{"compound": "buckhornite (Pb2BiAuTe2S3)", "system": "r2SCAN-optimized geometry with lattice parameters a < c < b", "method": "LAK + Boltzmann transport with a constant mean free path", "remark": "not checked against measurements; without dispersion, so weakly bound layers or chains may lie too far apart", "three-axis-averaged transverse orbital Δρ/ρ(0) at Bℓ = 100 T nm (ℓ the mean free path) [%]": 1.4, "three-axis-averaged transverse orbital Δρ/ρ(0) at Bℓ = 1000 T nm (ℓ the mean free path) [%]": 72, "longitudinal orbital MR (three-axis average, field × mean free path = 100 T nm) [%]": 0.25, "longitudinal orbital MR (three-axis average, field × mean free path = 1000 T nm) [%]": 2.7}